Simulation summary

When an O atom (bonded to 1 In and 3 Zn; 2.63 Å from the defect) at an O vacancy (charge 0; the missing O was bonded to 1 In and 3 Zn; nearest metals Zn at 1.6 Å, In at 1.7 Å, Zn at 1.8 Å, Zn at 2.8 Å and Zn at 3.3 Å) in InGaZnO4 in the amorphous state is calculated with r2SCAN (remark: not checked against measurements; a learned potential made the glass; includes a lasting rearrangement of the glass; with the core hole its sign may differ), the initial-state O 1s core-level shift (CLS) from the mean O binding energy in the defect-free film is -0.05 eV and the initial-state oxygen 1s core-electron binding energy minus that of the same atom without the defect is -0.08 eV.